DFT results

CsScS₂ (P6₃/mmc), -1.5% uniaxial deformation along [11̄00]; DFT-LDA; E(ε) − E(0): 1.379 meV/atom; uniaxial normal stress (compression negative): -1.222 GPa
Cd₂Zn₄S₃Se₃ (P3m1); r2SCAN meta-GGA; a: 3.991 angstrom; unit cell dimension c: 19.98 angstrom; D_calc: 4.936 g/cm3; average nearest-neighbour interatomic distance: 2.424 angstrom